1. Rb3NaLiI5 [Imm2]: r²SCAN+D3(BJ)-ATM ΔH_mix relative to Rb3Li2I5 (Immm) and Rb3Na2I5 (Immm) 5.753 meV per atom